First-principles data

binary-encounter-Bethe (BEB) theory on Hartree-Fock orbitals with an ωB97M-V threshold predicts that gaseous CuH2 (name: copper dihydride) (remark: not checked against measurements; its ionization threshold is unsure; Hartree-Fock's electronic state may differ from DFT's) has a Maxwellian electron-impact ionization rate coefficient at Te = 2 eV of 1.3e-16 m³/s, a Maxwellian electron-impact ionization rate coefficient at Te = 3 eV of 1e-15 m³/s, a Maxwellian electron-impact ionization rate coefficient at Te = 5 eV of 6.4e-15 m³/s and a Maxwellian electron-impact ionization rate coefficient at Te = 10 eV of 3e-14 m³/s.
binary-encounter-Bethe (BEB) theory on Hartree-Fock orbitals with an ωB97M-V threshold gives gaseous TaCl2(NMe2) (name: dichloro(dimethylamido)tantalum) (remark: not checked against measurements; Hartree-Fock's electronic state may differ from DFT's; a ground state's spin is unsure; spin-contaminated) a Maxwellian electron-impact ionization rate coefficient at Te = 2 eV of 1.3e-15 m³/s, a Maxwellian electron-impact ionization rate coefficient at Te = 3 eV of 6.6e-15 m³/s, a Maxwellian electron-impact ionization rate coefficient at Te = 5 eV of 3.2e-14 m³/s and a Maxwellian electron-impact ionization rate coefficient at Te = 10 eV of 1.4e-13 m³/s.